bare β-Si3N4(10-10), surface N atom (bonded to 2 Si, and to Al of the adsorbate; level with the adsorbate-free surface's top heavy atom; one of 2 alike) beside reacted AlMe2Cl (split into CH3Al (on N), CH3 (on Si) and Cl (on Si)), coverage 0.76 per nm²
functional: PBEsol ΔSCF on r²SCAN+rVV10 geometries
remark: its lab check passed, but had no case like this; other products may be lower
N 1s XPS binding energy referred to the vacuum level of the surface before adsorption and calibrated to a single measured peak: 402.73 eV
N 1s BE shift from the substrate signal: -0.93 eV

α-cristobalite SiO2(101) with 4.9 single silanols per nm², N atom (in C4H14HfN3; bonded to 2 H and Hf; accepting an H bond from O) of the adsorbed product of the step O-Hf(C5H5)(NMe2)2* + NH3 → O-Hf(NH2)(NMe2)2* + CpH (earlier: HfCp(NMe2)3 binds at O-H and loses NMe2 as HNMe2), coverage 0.61 per nm²
functional: r²SCAN ΔSCF on r²SCAN+rVV10 geometries
remark: its lab check passed, but had no case like this; the product may have lower forms
N 1s XPS binding energy referred to the vacuum level of the surface before adsorption and calibrated to a single measured peak: 403.42 eV